First-principles data

crystal & symmetry & system & functional & remark & result \\
\hline
beta-Ga2O3 & C2/m & P on Ga's site, on the 4i site with 4 O neighbours at a mean 1.85 Å & DD-RSH-CAM & a further charge may be stable & highest thermodynamically stable charge state 2 e; q$_{min}$ (lowest stable charge state) 0.00 e \\
zinc-blende gallium arsenide & - & Ru$_\text{i}$ & HSE06 & a lower state may be missing; a charge may not be stable; this method missed its lab check & highest thermodynamically stable charge state 2 e \\
zinc-blende ZnTe & - & Sb$_\text{Zn}$ & HSE06 & a charge may not be stable; a further charge may be stable & highest thermodynamically stable charge state 2 e; q$_{min}$ (lowest stable charge state) -2 e \\
indium gallium zinc oxide (ZnInGaO$_{4}$) & R3m & Nb$_\text{In}$ & r2SCAN with HSE06 band edges & a further charge may be stable & highest thermodynamically stable charge state 2 e; q$_{min}$ (lowest stable charge state) 0.00 e \\
2H-WS2 & P63/mmc & Sb on S's site & r2SCAN+rVV10 with HSE06 band edges & this method missed its lab check & highest thermodynamically stable charge state 0.00 e; q$_{min}$ (lowest stable charge state) -1 e \\
4H-silicon carbide & - & Pt$_\text{Si}$, on the 2b site with 4 C neighbours at a mean 1.89 Å & HSE06 & - & highest thermodynamically stable charge state 2 e; q$_{min}$ (lowest stable charge state) -2 e \\
2H-tungsten diselenide & - & Cu$_\text{i}$ & HSE06 & a lower state may be missing; a further charge may be stable; this method missed its lab check & highest thermodynamically stable charge state 1 e; q$_{min}$ (lowest stable charge state) 0.00 e \\
cadmoselite (cadmium selenide) & - & Gd$_\text{Cd}$ & DD-RSH-CAM & this method missed its lab check & highest thermodynamically stable charge state 1 e; q$_{min}$ (lowest stable charge state) 0.00 e \\
zinc-blende indium phosphide & F-43m & Pd$_\text{i}$ & HSE06 & a lower state may be missing; a further charge may be stable; this method missed its lab check & highest thermodynamically stable charge state 1 e; q$_{min}$ (lowest stable charge state) 0.00 e \\
tetragonal perovskite PTO & - & H$_\text{i}$ & HSE06 & a lower state may be missing & highest thermodynamically stable charge state 1 e; q$_{min}$ (lowest stable charge state) -1 e \\
zinc-blende aluminum antimonide & - & Zn$_\text{i}$ & HSE06 & a charge may not be stable; a lower state may be missing; this method missed its lab check & highest thermodynamically stable charge state 2 e \\
wurtzite beryllium oxide & P6$_{3}$mc & Cl$_\text{i}$ & DD-RSH-CAM & a lower state may be missing; a further charge may be stable; the carriers may be the host's own; a charge may not be stable; this method missed its lab check & highest thermodynamically stable charge state 3 e \\
hexagonal cadmium sulphide & - & Fe$_\text{Cd}$ & HSE06 & this method missed its lab check & highest thermodynamically stable charge state 1 e; q$_{min}$ (lowest stable charge state) 0.00 e \\
diamond-cubic germanium & - & Ni$_\text{i}$ & DD-RSH-CAM & a lower state may be missing; a further charge may be stable; this method missed its lab check & highest thermodynamically stable charge state 1 e; q$_{min}$ (lowest stable charge state) 0.00 e \\
cubic Sc2O3 & Ia-3 & interstitial As & DD-RSH-CAM & a lower state may be missing; a further charge may be stable; this method missed its lab check & highest thermodynamically stable charge state 5 e \\
c-boron phosphide & - & Ti$_\text{B}$ & HSE06 & a further charge may be stable; this method missed its lab check & highest thermodynamically stable charge state 1 e; q$_{min}$ (lowest stable charge state) 0.00 e \\
cubic diamond (carbon) & - & Au$_\text{i}$ & DD-RSH-CAM & a lower state may be missing; a further charge may be stable; the guest may have taken a host atom's site; this method missed its lab check & highest thermodynamically stable charge state 2 e; q$_{min}$ (lowest stable charge state) -1 e \\
V_Se–V_Se (adjacent, opposite faces) in free-standing 1T-SnSe$_{2}$ monolayer & - & - & dielectric-dependent range-separated hybrid r2SCAN & - & q$_{max}$ (stable charge states) 2 e; q$_{min}$ (stable charge states) 0.00 e \\
bismuth vacancy in free-standing single-layer BiOCl & - & - & dielectric-dependent range-separated hybrid r2SCAN & a further charge may be stable & q$_{max}$ (stable charge states) 0.00 e; q$_{min}$ (stable charge states) -2 e \\
Pb2ZrTiO6 & R3m & Mo on Zr's site & DD-RSH-CAM & - & highest thermodynamically stable charge state 2 e \\
substitutional N at the Cl site in a freestanding β-ZrNCl monolayer & - & - & HSE06 & - & q$_{max}$ (stable charge states) 2 e; q$_{min}$ (stable charge states) -2 e \\
tetragonal BaTiO3 & P4mm & C on O's site, on the 2c site with 2 Ti neighbours at a mean 1.99 Å & r2SCAN with HSE06 band edges & the perfect host is probably unstable at 0 K; a further charge may be stable & highest thermodynamically stable charge state 4 e; q$_{min}$ (lowest stable charge state) -2 e \\
baddeleyite-type hafnia & - & As$_\text{i}$ & HSE06 & a lower state may be missing; this method missed its lab check & highest thermodynamically stable charge state 5 e; q$_{min}$ (lowest stable charge state) -3 e \\
rutile magnesium fluoride & - & B$_\text{i}$ & DD-RSH-CAM & a lower state may be missing; this method missed its lab check & highest thermodynamically stable charge state 3 e; q$_{min}$ (lowest stable charge state) -3 e \\